DFT results

[DFT-r2SCAN] Ag1 Se1 Tl1 (Pnma), (010) plane strained biaxially by -2.4%: wavenumber of the lowest-lying optical phonon at the Brillouin zone centre (negative if imaginary) = 22.07 1/cm
[DFT-PBEsol] Pd2In3 (P-3m1), -2.4% biaxial strain in the (0001) plane: wavenumber of the lowest-lying optical phonon at the Brillouin zone centre (negative if imaginary) = 98.51 1/cm